DFT results

polar orthorhombic (Pca21) Hf0.5Zr0.5O2 with Cd on 3.12% of the cation sites and compensating vacancies on 1.56% of the O sites, stress-free, one quasi-random Zr16Hf15CdO63 cell, single domain, axis 1 the long one and 3 along the polarization as counted from fluorite by hybrid DFT (HSE06) (remark: not checked against measurements) -> piezoelectric strain constant d33 -1.2 pm/V, piezoelectric strain constant d31 -3.5 pm/V, piezoelectric strain constant d32 -2.2 pm/V, piezoelectric strain constant d15 -3.2 pm/V, piezoelectric strain constant d24 6.4 pm/V, substrate-clamped piezoelectric response d33,f along c -2.89 pm/V
F⁻ formation from gaseous CoF2 by electron-induced ion-pair dissociation, leaving CoF⁺ by CCSD(T)//ωB97X-D3(BJ) (remark: not checked against measurements) -> reaction threshold energy from thermochemistry at 0 K 10.76 eV
amorphous In-Ga-Zn oxide (In:Ga:Zn = 5:1:3), O atom (bonded to 1 In, 1 Ga and 2 Zn at 1.86 to 2.35 Å) (the higher in coupling of 2 such), defect-free, quenched sample 1 by r2SCAN with semicore states (remark: such values missed their lab check; a learned potential made the glass) -> ¹⁷O C_Q 1.93 MHz
aqueous cleavage of the Si-O bond of Si(OH)2-O in the ring Si(OH)2O(Si(OH)2O) (a cluster model of strained SiO2) by water (helped by H3PO4), extra explicit waters: 3, etchant: 1 M, mechanism: associative by r2SCAN-D4/SMD//B3LYP-D4 (remark: this method missed its lab check; the change with temperature is unreliable) -> per-bond log10 TST rate (rate in s⁻¹) for 1 M etchant at T = 80 °C 8.0, per-bond log10 TST rate (rate in s⁻¹) for 1 M etchant at T = 160 °C 6.7